When the (010) surface of YSc2N3 (space group Immm) (4.7 Å film) is calculated with GGA-PBEsol (remark: doubtful: it includes the strain energy of another functional's geometry), the surface formation energy is 1.17 J/m². When a neutral vacant Ni site in Ni1 Si2 Ti1 (space group P4/mmm, #123) (32-atom supercell) is calculated with GGA-PBE, the D(E) averaged from about 0.4 eV below to about 0.4 eV above E_F is 0.493 states/eV per atom. When Zn replacing Co in Co1 Hf1 Ni1 Si2 (space group C2/m, #12) (1 in every 6 substituted) is calculated with GGA-PBEsol, the D(E) averaged from about 0.4 eV below to about 0.4 eV above E_F is 0.563 states/eV per atom, the spin polarisation near the Fermi level is -0.37 % and the largest atomic spin magnetic moment is 0.132 Bohr magnetons. When Au1 Cu1 Sn1 (space group I4/mmm, #139) is calculated with revPBE, the D(E) averaged from about 0.2 eV below to about 0.2 eV above E_F is 0.294 states/eV per atom. We ran PBE+D3(BJ) on Sn replacing Sb (site 3 of 5) in Bi1 Sb5 Te6 (space group P3m1, #156) (1 in every 15 substituted) and found that its lattice parameter a is 4.307 Å, its c is 23.43 Å, its avg. dopant–NN distance (6 neighbors) is 3.108 Å and its ΔV_atom/V_atom is -0.113 %. We ran PBE0@PBE on 3C-SiC(110) (space group F4̄3m, #216) (12.3 Å film with H-terminated surfaces) and found that its ionization energy is 6.05 eV. When neutral Sc on the Y site (site 1 of 2) in Lu1 O6 Sc1 Y2 (space group R3, #146) (30-atom supercell, elemental reference states) is calculated with PET-MAD-S 1.6+D3(BJ) (machine-learned potential), the formation energy E_f is 0.18 eV. We ran PBE+D3(BJ) on a nanosheet of La1 Te3 (space group Cmcm, #63) (1L) and found that its energy of cleavage is 0.52 J/m².